{"compound": "Ir2Ni", "space_group": "I4/mmm", "system": "(001) surface, 21.6 Å film", "method": "vdW-DF3-opt1", "near-Fermi-level density of states (DOS, window half-width ≈ 0.2 eV) [states/eV per atom]": 1.416}
{"compound": "Ga2Al5PAs6", "space_group": "#8", "system": "neutral P-on-Ga antisite (next to 3 As and 1 P), 28-site supercell", "method": "optB88-vdW", "theoretical largest energy gap near the Fermi level [eV]": 0.335, "theoretical energy separation between the highest filled and lowest empty states [eV]": 0.203}
{"compound": "TiTaNbMn3", "space_group": "I4/mmm", "method": "GGA-PBEsol", "near-Fermi-level density of states (DOS, window half-width ≈ 0.4 eV) [states/eV per atom]": 0.683, "spin polarisation in the vicinity of the Fermi level [%]": -7.69, "largest on-site spin moment [μB]": 0.145, "formation energy referenced to the P4/mmm phases of TiNb2Mn3 and TiTa2Mn3 [meV per atom]": 0.507}
{"compound": "orthorhombic lanthanum yttrium oxide", "method": "r2SCAN-L", "theoretical largest energy gap near the Fermi level [eV]": 4.657, "theoretical energy separation between the highest filled and lowest empty states [eV]": 4.657}
{"compound": "CsMgAgSe2", "space_group": "C2/m", "system": "neutral Ag-on-Mg antisite, 30-atom cell", "method": "HSE", "theoretical largest energy gap near the Fermi level [eV]": 2.719, "theoretical energy separation between the highest filled and lowest empty states [eV]": 0.000}
{"compound": "MnFe7Pt3Ni3", "space_group": "P4mm", "method": "HSE", "near-Fermi-level density of states (DOS, window half-width ≈ 0.4 eV) [states/eV per atom]": 0.408, "spin polarisation in the vicinity of the Fermi level [%]": -45.39, "largest on-site spin moment [μB]": 3.935}
{"compound": "TiTa5", "space_group": "P21/m", "system": "W substituting for Ti, 1 in 4", "method": "HSEsol", "near-Fermi-level density of states (DOS, window half-width ≈ 0.4 eV) [states/eV per atom]": 1.085}
{"compound": "CsSrBr3", "space_group": "R3c", "system": "(11-20) surface, 12.5 Å film", "method": "HSEsol", "E_vac − E_CBM [eV]": 2.12}
{"compound": "PtPd4Cu4", "space_group": "#139", "system": "neutral Pt-on-Cu antisite, 27-site supercell", "method": "r²SCAN", "mean radial shift ⟨Δr⟩ of the defect's first neighbours (negative if inward) [Å]": 0.025, "maximum host-atom displacement Δr_max [Å]": 0.056}
{"compound": "Ti4Hf2Ir4Co2Al3Ga", "space_group": "Fmm2", "method": "HSE", "mean atomic volume [A^3/atom]": 14.7}
{"compound": "Mn4IrCoSi2", "space_group": "P-4m2", "system": "Fe substituting for Ir, 1 in 4", "method": "PBEsol+DMFT", "largest screened d-shell local moment in the paramagnetic phase [μB]": 2.710, "instantaneous d-shell moment (maximum over sites) [μB]": 3.046}
{"compound": "MnAl3", "space_group": "#139", "system": "Al-site Ga (site 1 of 2), 1-in-27 replacement", "method": "PET-OMat-S (machine-learned potential)", "substitution energy [eV]": 0.23}
{"compound": "InAlSe2(11-20) surface", "space_group": "#160", "system": "3.7 Å thick film", "method": "r²SCAN", "valence band maximum below the vacuum level [eV]": 5.89}
{"compound": "scandium(III) selenide", "system": "Sc-site Pb in a sheet, 1-in-14 replacement", "method": "GGA-PBEsol", "theoretical largest energy gap near the Fermi level [eV]": 0.949, "theoretical energy separation between the highest filled and lowest empty states [eV]": 0.099}
{"compound": "BaAu2(110) surface", "space_group": "#141", "system": "9.4 Å thick film", "method": "r²SCAN", "surface formation energy [J/m2]": 0.52}
{"compound": "InGa6P7", "space_group": "#160", "system": "neutral missing Ga atom (site 6 of 6), relative to the pure elements, supercell of 42 atoms", "method": "HSE", "remark": "doubtful: it includes the strain energy of another functional's geometry", "energy of formation [eV]": 5.35}
{"compound": "CaCo2P2(100) surface", "space_group": "#129", "system": "11.5 Å thick film", "method": "HSE", "near-Fermi-level density of states (DOS, window half-width ≈ 0.2 eV) [states/eV per atom]": 0.321}
{"compound": "Sr2Hg3Al", "space_group": "#187", "method": "PET-MAD-S 1.6 (machine-learned potential)", "formation energy [eV atom⁻¹]": -0.46}
{"compound": "Mg6AuBi2(10-10) surface", "space_group": "#189", "system": "6.6 Å thick film", "method": "HISS", "remark": "doubtful", "near-Fermi-level density of states (DOS, window half-width ≈ 0.2 eV) [states/eV per atom]": 0.160}
{"compound": "In2SnO5", "space_group": "Cmcm", "system": "(001) surface, 15.7 Å film", "method": "r2SCAN+rVV10", "E_vac − E_CBM [eV]": 5.19}
{"compound": "Sr6AsPSb2", "space_group": "#25", "method": "r²SCAN", "harmonic mean of the directional hole effective masses [m₀]": 0.851, "formation energy referenced to the Pmmn phases of Sr3AsSb and Sr3PSb [meV per atom]": 0.931}
{"compound": "La6Sc3Pd2Ir10Sb9", "space_group": "#5", "system": "intermediate pair configuration", "method": "optPBE-vdW", "remark": "doubtful: it includes the strain energy of another functional's geometry", "defect–defect interaction energy (negative if attractive) [eV]": 0.068}
{"compound": "Mg2InN(11-20) surface", "space_group": "#166", "system": "4.8 Å thick film", "method": "optB88-vdW", "theoretical band gap [eV]": 0.00}
{"compound": "L12 CrNi3", "method": "GGA-PBEsol", "mean atomic volume [A^3/atom]": 10.7}